DFT results

At the r2SCAN level, the (111) surface of Ti2WPd (space group Fm-3m) shows a workfunction of 3.97 eV.
According to r2SCAN, the (110) surface of SrRhP (space group P213) has a workfunction of 2.39 eV.